{"compound": "niobium dioxide", "space_group": "I4_1/a, No. 88", "method": "DFT-r2SCAN", "principal component of the electric field gradient at the niobium site [×10²¹ V/m²]": -3.25, "electric field gradient asymmetry η at the niobium nucleus": 0.82, "Nb NQCC (absolute value) [MHz]": 25.1, "position of the highest-frequency peak in the niobium NQR spectrum [MHz]": 3.95}
{"compound": "Ti2MoGe", "space_group": "P4/mmm, No. 123", "method": "DFT-r2SCAN", "principal component of the electric field gradient at the titanium site [×10²¹ V/m²]": -1.47, "electric field gradient asymmetry η at the titanium nucleus": 0.00, "Ti NQCC (absolute value) [MHz]": 8.77, "position of the highest-frequency peak in the titanium NQR spectrum [MHz]": 1.88, "principal component of the electric field gradient at the molybdenum site [×10²¹ V/m²]": 8.59, "electric field gradient asymmetry η at the molybdenum nucleus": 0.00}
{"compound": "C32H32N2O4S4", "space_group": "P-1, No. 2", "method": "r2SCAN+rVV10", "principal component of the electric field gradient at the nitrogen site [×10²¹ V/m²]": -7.42, "electric field gradient asymmetry η at the nitrogen nucleus": 0.06, "N NQCC (absolute value) [MHz]": 3.67, "position of the highest-frequency peak in the nitrogen NQR spectrum [MHz]": 2.81}
{"compound": "SrMg4Sn2", "space_group": "P4_2/mnm, No. 136", "method": "DFT-r2SCAN", "principal component of the electric field gradient at the strontium site [×10²¹ V/m²]": -0.59, "electric field gradient asymmetry η at the strontium nucleus": 0.63, "Sr NQCC (absolute value) [MHz]": 4.31, "position of the highest-frequency peak in the strontium NQR spectrum [MHz]": 0.696, "principal component of the electric field gradient at the magnesium site [×10²¹ V/m²]": 0.70, "electric field gradient asymmetry η at the magnesium nucleus": 0.46}
{"compound": "NaAmBO3", "space_group": "C2/m", "method": "DFT-r2SCAN", "principal component of the electric field gradient at the boron site [×10²¹ V/m²]": 2.55, "electric field gradient asymmetry η at the boron nucleus": 0.01, "B NQCC (absolute value) [MHz]": 2.50, "position of the highest-frequency peak in the boron NQR spectrum [MHz]": 1.25}
{"compound": "NbVCr", "space_group": "Imma", "method": "DFT-r2SCAN", "principal component of the electric field gradient at the niobium site [×10²¹ V/m²]": 1.28, "electric field gradient asymmetry η at the niobium nucleus": 0.79, "Nb NQCC (absolute value) [MHz]": 9.90, "position of the highest-frequency peak in the niobium NQR spectrum [MHz]": 1.56, "principal component of the electric field gradient at the vanadium site [×10²¹ V/m²]": 0.46, "electric field gradient asymmetry η at the vanadium nucleus": 0.98}
{"compound": "NaSnBrCl2", "space_group": "P21/m", "method": "r2SCAN+rVV10", "principal component of the electric field gradient at the sodium site [×10²¹ V/m²]": 1.15, "electric field gradient asymmetry η at the sodium nucleus": 0.36, "Na NQCC (absolute value) [MHz]": 2.90, "position of the highest-frequency peak in the sodium NQR spectrum [MHz]": 1.48, "principal component of the electric field gradient at the tin site [×10²¹ V/m²]": -10.6, "electric field gradient asymmetry η at the tin nucleus": 0.59}
{"compound": "Rb2AuCdO", "space_group": "P2_1/m, No. 11", "method": "r2SCAN+rVV10", "principal component of the electric field gradient at the cadmium site [×10²¹ V/m²]": -21.9, "electric field gradient asymmetry η at the cadmium nucleus": 0.64, "principal component of the electric field gradient at the oxygen site [×10²¹ V/m²]": 5.66, "electric field gradient asymmetry η at the oxygen nucleus": 0.40, "O NQCC (absolute value) [MHz]": 3.50, "position of the highest-frequency peak in the oxygen NQR spectrum [MHz]": 1.02}
{"compound": "CuMn2(AsO4)2", "space_group": "P-1, No. 2", "method": "r2SCAN+U", "principal component of the electric field gradient at the copper site [×10²¹ V/m²]": -9.61, "electric field gradient asymmetry η at the copper nucleus": 0.09, "Cu NQCC (absolute value) [MHz]": 51.1, "position of the highest-frequency peak in the copper NQR spectrum [MHz]": 25.6, "principal component of the electric field gradient at the manganese site [×10²¹ V/m²]": 3.57, "electric field gradient asymmetry η at the manganese nucleus": 0.31}
{"compound": "ScV2Fe9", "space_group": "R-3m, No. 166", "method": "DFT-r2SCAN", "principal component of the electric field gradient at the scandium site [×10²¹ V/m²]": 3.18, "electric field gradient asymmetry η at the scandium nucleus": 0.00, "Sc NQCC (absolute value) [MHz]": 16.9, "position of the highest-frequency peak in the scandium NQR spectrum [MHz]": 3.62, "principal component of the electric field gradient at the vanadium site [×10²¹ V/m²]": 0.78, "electric field gradient asymmetry η at the vanadium nucleus": 0.00}
{"compound": "Sr2Rh3Zn", "space_group": "R-3m, No. 166", "method": "DFT-r2SCAN", "principal component of the electric field gradient at the strontium site [×10²¹ V/m²]": -0.06, "electric field gradient asymmetry η at the strontium nucleus": 0.00, "Sr NQCC (absolute value) [MHz]": 0.421, "position of the highest-frequency peak in the strontium NQR spectrum [MHz]": 0.070, "principal component of the electric field gradient at the rhodium site [×10²¹ V/m²]": -7.11, "electric field gradient asymmetry η at the rhodium nucleus": 0.14}
{"compound": "Ir4Ga8B", "space_group": "I4_1/acd, No. 142", "method": "DFT-r2SCAN", "principal component of the electric field gradient at the boron site [×10²¹ V/m²]": 2.68, "electric field gradient asymmetry η at the boron nucleus": 0.09, "B NQCC (absolute value) [MHz]": 2.63, "position of the highest-frequency peak in the boron NQR spectrum [MHz]": 1.32}
{"compound": "C5H8O3S", "space_group": "P-1", "method": "r2SCAN+rVV10", "principal component of the electric field gradient at the sulfur site [×10²¹ V/m²]": -2.68, "electric field gradient asymmetry η at the sulfur nucleus": 0.33, "S NQCC (absolute value) [MHz]": 4.51, "position of the highest-frequency peak in the sulfur NQR spectrum [MHz]": 2.29}
{"compound": "Hf5Mn4Co", "space_group": "P4/mmm, No. 123", "method": "DFT-r2SCAN", "principal component of the electric field gradient at the cobalt site [×10²¹ V/m²]": -2.39, "electric field gradient asymmetry η at the cobalt nucleus": 0.00, "Co NQCC (absolute value) [MHz]": 24.3, "position of the highest-frequency peak in the cobalt NQR spectrum [MHz]": 5.20}
{"compound": "MoPt12In3", "space_group": "P4/mmm, No. 123", "method": "DFT-r2SCAN", "principal component of the electric field gradient at the molybdenum site [×10²¹ V/m²]": -0.62, "electric field gradient asymmetry η at the molybdenum nucleus": 0.00, "Mo NQCC (absolute value) [MHz]": 0.329, "position of the highest-frequency peak in the molybdenum NQR spectrum [MHz]": 0.099}
{"compound": "Mg8RuSn2", "space_group": "Immm, No. 71", "method": "DFT-r2SCAN", "principal component of the electric field gradient at the ruthenium site [×10²¹ V/m²]": -6.41, "electric field gradient asymmetry η at the ruthenium nucleus": 0.66, "Ru NQCC (absolute value) [MHz]": 71.3, "position of the highest-frequency peak in the ruthenium NQR spectrum [MHz]": 20.0, "principal component of the electric field gradient at the tin site [×10²¹ V/m²]": -7.27, "electric field gradient asymmetry η at the tin nucleus": 0.20}
{"compound": "BaAgBi", "space_group": "P-6m2, No. 187", "method": "r2SCAN+rVV10", "principal component of the electric field gradient at the barium site [×10²¹ V/m²]": -3.20, "electric field gradient asymmetry η at the barium nucleus": 0.00, "Ba NQCC (absolute value) [MHz]": 18.3, "position of the highest-frequency peak in the barium NQR spectrum [MHz]": 9.13, "principal component of the electric field gradient at the silver site [×10²¹ V/m²]": 16.8, "electric field gradient asymmetry η at the silver nucleus": 0.00}
{"compound": "Mg3Pt12Cu", "space_group": "P4/mmm, No. 123", "method": "DFT-r2SCAN", "principal component of the electric field gradient at the copper site [×10²¹ V/m²]": -0.12, "electric field gradient asymmetry η at the copper nucleus": 0.00, "Cu NQCC (absolute value) [MHz]": 0.629, "position of the highest-frequency peak in the copper NQR spectrum [MHz]": 0.315}
{"compound": "SrPtGa4", "space_group": "Cmcm", "method": "DFT-r2SCAN", "principal component of the electric field gradient at the strontium site [×10²¹ V/m²]": 3.99, "electric field gradient asymmetry η at the strontium nucleus": 0.02, "Sr NQCC (absolute value) [MHz]": 29.4, "position of the highest-frequency peak in the strontium NQR spectrum [MHz]": 4.91}
{"compound": "ScSnTaO6", "space_group": "P4_2nm, No. 102", "method": "DFT-r2SCAN", "principal component of the electric field gradient at the scandium site [×10²¹ V/m²]": 2.56, "electric field gradient asymmetry η at the scandium nucleus": 0.28, "Sc NQCC (absolute value) [MHz]": 13.6, "position of the highest-frequency peak in the scandium NQR spectrum [MHz]": 2.89, "principal component of the electric field gradient at the tin site [×10²¹ V/m²]": -4.06, "electric field gradient asymmetry η at the tin nucleus": 0.27}
{"compound": "TiV12Mo6", "space_group": "P-1, No. 2", "method": "DFT-r2SCAN", "principal component of the electric field gradient at the titanium site [×10²¹ V/m²]": 0.77, "electric field gradient asymmetry η at the titanium nucleus": 0.44, "Ti NQCC (absolute value) [MHz]": 4.62, "position of the highest-frequency peak in the titanium NQR spectrum [MHz]": 0.971}
{"compound": "TiRhAl", "space_group": "P-62m, No. 189", "method": "DFT-r2SCAN", "principal component of the electric field gradient at the titanium site [×10²¹ V/m²]": -1.26, "electric field gradient asymmetry η at the titanium nucleus": 0.56, "Ti NQCC (absolute value) [MHz]": 7.55, "position of the highest-frequency peak in the titanium NQR spectrum [MHz]": 1.57, "principal component of the electric field gradient at the aluminum site [×10²¹ V/m²]": 2.20, "electric field gradient asymmetry η at the aluminum nucleus": 0.34}
{"compound": "barium magnesium carbonate", "space_group": "R-3c, No. 167", "method": "DFT-r2SCAN", "principal component of the electric field gradient at the barium site [×10²¹ V/m²]": 2.77, "electric field gradient asymmetry η at the barium nucleus": 0.00, "Ba NQCC (absolute value) [MHz]": 15.8, "position of the highest-frequency peak in the barium NQR spectrum [MHz]": 7.89, "principal component of the electric field gradient at the magnesium site [×10²¹ V/m²]": 0.163, "electric field gradient asymmetry η at the magnesium nucleus": 0.00}
{"compound": "Y8PtSb3Te4", "space_group": "R-3m, No. 166", "method": "r2SCAN+rVV10", "principal component of the electric field gradient at the antimony site [×10²¹ V/m²]": 1.87, "electric field gradient asymmetry η at the antimony nucleus": 0.30, "Sb NQCC (absolute value) [MHz]": 24.5, "position of the highest-frequency peak in the antimony NQR spectrum [MHz]": 7.22}